Computed values

According to r²SCAN, ZnAu7 (Fm-3m, cubic) has a reflection dip wavelength λ_dip of 490 nm and a R_min at the reflectivity dip of 43 %.